Calculated properties

formula & symmetry & case & method & result \\
\hline
Bi$_{2}$Sb$_{2}$Te$_{3}$ & R$\bar{3}$m, No. 166 & - & HSE06, intrinsic part, bands filled at 300 K & spin Hall conductivity (HSE06) 227 ħ/e S/cm; HSE06 intrinsic SHC for a spin current polarized along its flow direction 152 ħ/e S/cm \\
K2Zn3Sn2Sb6 & I-43m & temperature: 300 & r2SCAN & largest eigenvalue of κ$_{lat}$ (r2SCAN, phonon BTE, T = 300 K) 0.87 W/m·K; r2SCAN BTE 4ph share of heat-carrying phonon scattering at room temperature 13.2 %; phonon mean free path at 50% cumulative lattice thermal conductivity at room temperature (BTE, r2SCAN) 34.4 nm; lattice contribution to the thermal conductivity along a at room temperature (Boltzmann transport, r2SCAN functional) 0.87 W/m·K; phonon thermal conductivity along b at room temperature from r²SCAN Boltzmann transport calculations 0.87 W/m·K; c-axis phonon thermal conductivity κ$_{ph}$ at room temperature (Boltzmann transport equation, r²SCAN meta-GGA) 0.87 W/m·K \\